Calculated properties

compound; system; theory; remark; result
gaseous SbMe2(NHMe); name: dimethyl(methylamido)antimony; binary-encounter-Bethe (BEB) theory on Hartree-Fock orbitals with an ωB97M-V threshold; not checked against measurements; "total ionisation cross section σ_ion for 10 eV electrons 0.594 Å²; total ionisation cross section σ_ion for 12 eV electrons 1.50 Å²"
gaseous SiCl2(OH2); name: aquadichlorosilicon; binary-encounter-Bethe (BEB) theory on G0W0 levels//ωB97X-D3(BJ); not checked against measurements; "total ionisation cross section σ_ion for 10 eV electrons 0.147 Å²; total ionisation cross section σ_ion for 12 eV electrons 0.663 Å²; total ionisation cross section σ_ion for 15 eV electrons 2.46 Å²; total ionisation cross section σ_ion for 20 eV electrons 5.48 Å²; total ionisation cross section σ_ion for 30 eV electrons 9.49 Å²; total ionisation cross section σ_ion for 50 eV electrons 12.5 Å²"
gaseous Hf(OMe)4(NMe3); name: tetramethoxo(trimethylamine)hafnium; binary-encounter-Bethe (BEB) theory on G0W0 levels//ωB97X-D3(BJ); not checked against measurements; "total ionisation cross section σ_ion for 10 eV electrons 0.134 Å²; total ionisation cross section σ_ion for 12 eV electrons 1.69 Å²; total ionisation cross section σ_ion for 15 eV electrons 4.76 Å²; total ionisation cross section σ_ion for 20 eV electrons 12.6 Å²; total ionisation cross section σ_ion for 30 eV electrons 24.1 Å²; total ionisation cross section σ_ion for 50 eV electrons 34.0 Å²"
gaseous Si(NMe2)3(OiPr); name: tris(dimethylamino)(isopropoxy)silane; binary-encounter-Bethe (BEB) theory on G0W0 levels//ωB97X-D3(BJ); not checked against measurements; "total ionisation cross section σ_ion for 10 eV electrons 0.759 Å²; total ionisation cross section σ_ion for 12 eV electrons 1.95 Å²; total ionisation cross section σ_ion for 15 eV electrons 5.43 Å²; total ionisation cross section σ_ion for 20 eV electrons 14.1 Å²; total ionisation cross section σ_ion for 30 eV electrons 26.9 Å²; total ionisation cross section σ_ion for 50 eV electrons 37.5 Å²"
gaseous SiH2Br; name: bromosilyl radical; binary-encounter-Bethe (BEB) theory on G0W0 levels//ωB97X-D3(BJ); not checked against measurements; "total ionisation cross section σ_ion for 10 eV electrons 0.142 Å²; total ionisation cross section σ_ion for 12 eV electrons 0.586 Å²; total ionisation cross section σ_ion for 15 eV electrons 2.01 Å²; total ionisation cross section σ_ion for 20 eV electrons 4.30 Å²; total ionisation cross section σ_ion for 30 eV electrons 7.05 Å²; total ionisation cross section σ_ion for 50 eV electrons 8.67 Å²"
gaseous InMe3(PMe3); name: trimethyl(trimethylphosphine)indium; binary-encounter-Bethe (BEB) theory on G0W0 levels//ωB97X-D3(BJ); not checked against measurements; "total ionisation cross section σ_ion for 10 eV electrons 0.801 Å²; total ionisation cross section σ_ion for 12 eV electrons 1.95 Å²; total ionisation cross section σ_ion for 15 eV electrons 5.06 Å²; total ionisation cross section σ_ion for 20 eV electrons 11.5 Å²; total ionisation cross section σ_ion for 30 eV electrons 20.7 Å²; total ionisation cross section σ_ion for 50 eV electrons 27.6 Å²"
gaseous SbEt; name: ethylantimony; binary-encounter-Bethe (BEB) theory on G0W0 levels//ωB97X-D3(BJ); not checked against measurements; "total ionisation cross section σ_ion for 10 eV electrons 0.709 Å²; total ionisation cross section σ_ion for 12 eV electrons 1.73 Å²; total ionisation cross section σ_ion for 15 eV electrons 3.28 Å²; total ionisation cross section σ_ion for 20 eV electrons 5.99 Å²; total ionisation cross section σ_ion for 30 eV electrons 9.34 Å²; total ionisation cross section σ_ion for 50 eV electrons 11.4 Å²"
gaseous SnMeCl2; name: dichloro(methyl)tin; binary-encounter-Bethe (BEB) theory on G0W0 levels//ωB97X-D3(BJ); not checked against measurements; "total ionisation cross section σ_ion for 10 eV electrons 0.109 Å²; total ionisation cross section σ_ion for 12 eV electrons 0.523 Å²; total ionisation cross section σ_ion for 15 eV electrons 2.54 Å²; total ionisation cross section σ_ion for 20 eV electrons 6.18 Å²; total ionisation cross section σ_ion for 30 eV electrons 10.8 Å²; total ionisation cross section σ_ion for 50 eV electrons 14.0 Å²"